Q: What does r2SCAN+U give for MnTeO5 [P21/c]?
A: The heat of formation is -1.29 eV/atom.

Task: estimate the r2SCAN+rVV10 result for NiB36N36 [P3m1].
Answer: heat of formation -1.35 eV/atom

Task: estimate the r2SCAN+rVV10 result for TlCdF3 (thallium cadmium fluoride) [P4/nmm].
Answer: heat of formation -2.26 eV/atom

Task: estimate the optB86b-vdW result for litharge (PbO).
Answer: heat of formation -1.19 eV/atom
Experimentally, it has a formation enthalpy of -219.2 kJ/mol, or -1.136 eV/atom (red form).

Task: estimate the r²SCAN result for NaTa(BO3)2 [R-3].
Answer: heat of formation -2.74 eV/atom

Q: What does r2SCAN+rVV10 give for Lu3Th7Pt7Au3Pb7Sn3 [R3m]?
A: The heat of formation is -0.96 eV/atom.

Q: What does r²SCAN give for HfMo2O6 (hafnium molybdenum oxide) [P21/c]?
A: The heat of formation is -2.64 eV/atom.

Task: estimate the r2SCAN+rVV10 result for PrAsS [Pnma].
Answer: heat of formation -1.83 eV/atom

Task: estimate the OFR2 result for RhPtSb2 [P-6m2].
Answer: heat of formation -0.44 eV/atom

Q: What does r²SCAN give for intermetallic Zr26Pd27Sn27 [F-43m]?
A: The heat of formation is -0.81 eV/atom.

Task: estimate the r2SCANh result for AgMg23Cd7InO32 [Cm].
Answer: heat of formation -2.37 eV/atom

Q: What does GGA-PBEsol give for KZr2O2N [P-3m1]?
A: The heat of formation is -2.37 eV/atom.

Q: What does r²SCAN give for ZnGa5TiN7 (zinc gallium titanium nitride) [P1]?
A: The heat of formation is -0.74 eV/atom.

Task: estimate the r²SCAN result for CoAlO3 (cobalt aluminum oxide) [R-3].
Answer: heat of formation -2.27 eV/atom

Q: What does r²SCAN give for Ni5InS2 [I4/mmm]?
A: The heat of formation is -0.29 eV/atom.

Task: estimate the r²SCAN result for intermetallic Ni2Cu4Zn5Ga2 [R-3m].
Answer: heat of formation -0.18 eV/atom

Q: What does r²SCAN give for Sc7C2O6 [R-3m]?
A: The heat of formation is -2.79 eV/atom.

Task: estimate the r2SCAN+rVV10 result for KAlHfSiN4 [P21/m].
Answer: heat of formation -1.38 eV/atom

Task: estimate the r²SCAN result for La5Ni2Si3 (lanthanum nickel silicide) [Cmcm].
Answer: heat of formation -0.62 eV/atom

Q: What does r2SCAN+rVV10 give for AgCu2NbTe4 (silver copper niobium telluride) [P-42m]?
A: The heat of formation is -0.31 eV/atom.

Task: estimate the r²SCAN result for Lu2O2Te [Pnma].
Answer: heat of formation -3.17 eV/atom

Q: What does r²SCAN give for intermetallic RaRhAl4 [Cmcm]?
A: The heat of formation is -0.29 eV/atom.

Q: What does r²SCAN give for Rh2AuZn2 [Pmma]?
A: The heat of formation is -0.30 eV/atom.

Q: What does r2SCAN+rVV10 give for RbY3Hf2O9 (rubidium yttrium hafnium oxide) [P21]?
A: The heat of formation is -3.65 eV/atom.

Q: What does r²SCAN give for Ca6C32F7 [R3]?
A: The heat of formation is -0.96 eV/atom.

Task: estimate the r2SCAN+U+rVV10 result for W3Re2O16 (tungsten rhenium oxide) [C2].
Answer: heat of formation -1.94 eV/atom

Task: estimate the r²SCAN result for Ba5Al5Sn [P-6m2].
Answer: heat of formation -0.44 eV/atom

Task: estimate the r²SCAN result for TaNi5Be2 [P4/nmm].
Answer: heat of formation -0.40 eV/atom

Task: estimate the r2SCAN+rVV10 result for Li2ThI6 [P321].
Answer: heat of formation -1.37 eV/atom

Q: What does r²SCAN give for Li13W15N28 [P-3]?
A: The heat of formation is -0.77 eV/atom.

Q: What does r²SCAN give for Sr3SnSeS3 [Pm-3m]?
A: The heat of formation is -1.91 eV/atom.

Task: estimate the r²SCAN result for KTaN2 (potassium tantalum nitride) [R-3m].
Answer: heat of formation -1.02 eV/atom